Within PBEsol, the band of the bend of OH bonded to Si (mixed with the Si-O stretch of OH bonded to Si; motion of the slab's own bonds; the lower in wavenumber of 2 such; 2 modes per cell) at the reacting site before the step O-Hf(C5H5)(OH)2* + H2O → O-Hf(OH)3* + CpH (earlier: HfCp(NMe2)3 binds at O-H and loses NMe2 as HNMe2, then H2O replaces the grafted group's NMe2 with OH, releasing HNMe2 (twice)) on α-cristobalite SiO2(101) with 4.9 single silanols per nm² (1.6 nm² cell) (remark: not checked against measurements) is found to have an infrared intensity (per cell, field normal to the surface) of 97 km/mol.